First-principles data

ordered AgTe0.5S0.5 (space group Pc), neutral Ag vacancy (next to 3 Ag, 1 S and 2 Te), 32-atom cell, from the pure elements
functional: hybrid DFT (HSE06)
remark: doubtful: it includes the strain energy of another functional's geometry
formation energy: 0.74 eV